Q: What does r2SCAN meta-GGA give for rhombohedral KAuF6 (space group R-3)?
A: The hole conductivity effective mass (directional harmonic mean) is 3.965 m_e.

Q: What does GGA-PBEsol give for Mg4Se3S (space group Pm-3m)?
A: The κl,avg (300 K) is 8.852 W m-1 K-1 and the average lattice thermal conductivity of the isotopically pure crystal at 300 K is 9.014 W m-1 K-1.

Q: What does MACE-MPA-0 (machine-learned potential) give for cubic V3In (space group Pm-3n) (remark: doubtful: the cell is unstable against strain in DFT)?
A: The modulus of rigidity (Hill average) is 31.75 GPa, the Young's modulus (Voigt–Reuss–Hill average) is 88.99 GPa, the elastic constant C11 is 187.4 GPa, the elastic constant C12 is 131.4 GPa, the elastic constant C44 is 34.52 GPa and the Poisson's ratio (Voigt–Reuss–Hill average) is 0.401.

Q: What does SevenNet-0 (machine-learned potential) give for cubic CrC (space group Fm-3m)?
A: The Γ-point frequency of the computational cell's topmost phonon branch is 333.8 cm^-1.